Simulation summary

crystal  space group  case  functional  result
SrPdZnGa  R3m  Hf_Sr, 1-in-8 replacement  vdW-DF-cx  density of states within about 0.4 eV of the Fermi level 0.494 states/eV per atom
2H delafossite CuAlO2  -  -  M06-2X  theoretical widest gap near the Fermi level 7.392 eV; theoretical gap between filled and empty levels 7.392 eV
Rh3Cu(11-20) slab  R-3m  5.3 Å thick layer  BEEF-vdW  density of states within about 0.2 eV of the Fermi level 1.920 states/eV per atom
TiTe(110) slab  Pnma  9.7 Å thick layer  PBEsol  work function 4.09 eV